{"compound": "low-cristobalite SiO2 (101) facet terminated by single silanols at 4.9/nm²", "system": "N atom (in C6H16MoN3; bonded to H and Mo; accepting an H bond from O) of the adsorbed product of the step O-Mo(NtBu)2(NMe2)* → O-Mo(NtBu)(NMe2)(NH)* + Me2C=CH2 (earlier: Mo(NtBu)2(NMe2)2 binds at O-H and loses NMe2 as HNMe2), areal coverage of 0.61 per square nanometer", "method": "r2SCAN ΔSCF on r2SCAN+rVV10 geometries", "remark": "not checked against measurements; the product may have lower forms", "core-level N 1s binding-energy shift (relative to N bonded to C and Mo in gaseous Mo(NtBu)2(NMe2)2) [eV]": 0.79, "initial-state part of the N 1s shift (relative to N bonded to C and Mo in gaseous Mo(NtBu)2(NMe2)2) [eV]": 1.01, "final-state (screening) part of the N 1s shift (relative to N bonded to C and Mo in gaseous Mo(NtBu)2(NMe2)2) [eV]": -0.22}